Ti substituting for Al at the Σ5 (310)[001] symmetric tilt grain boundary in θ-CuAl2 (substituting on the most compressed Al site, one solute atom per 0.91 nm²) was studied in DFT (r2SCAN) (remark: not checked against measurements), where its segregation energy from a substitutional site in bulk CuAl2 (negative if bound) equals 0.57 eV.

Within DFT (r2SCAN), S substituting for Al at the metastable form of the coincidence interface of Al-terminated θ-CuAl2(001) with Ta-terminated WC-type TaN(0001) (substituting on the most compressed Al site, one solute atom per 1.08 nm², matched at 3:15 surface cells, rotated by 15°, TaN strained by 0.1% and -3.7%) (remark: not checked against measurements; an idealized interface, with no sites tried inside the TaN; the clean interface may be only metastable) is found to have a segregation energy from a substitutional site in bulk CuAl2 (negative if bound) of -0.67 eV.

Si substituting for Cu at the coincidence interface of Al-terminated θ-CuAl2(001) with two sheets of graphene (a single solute atom per 1.08 nm², 3:20 in-plane cell ratio, misoriented by 15°, graphene strained 3.5%/-0.4%) was studied in r2SCAN+rVV10 (remark: not checked against measurements; an idealized interface, with no sites tried inside the graphene), where its segregation energy from a substitutional site in bulk CuAl2 (negative if bound) (most stable site) equals -0.05 eV.

Cu substituting for Al at the coincidence interface of Al-terminated θ-CuAl2(001) with O-terminated α-quartz SiO2(0001) (substituting on the most compressed Al site, one antisite atom per 1.08 nm², matched at 3:5 surface cells, rotated by 15°, SiO2 strained by 3.5% and -0.4%) was studied in DFT (r2SCAN) (remark: not checked against measurements; an idealized interface, with no sites tried inside the SiO2; the partner has distorted; a lower structure may exist), where its segregation energy from a substitutional site in bulk CuAl2 (negative if bound) equals -0.46 eV.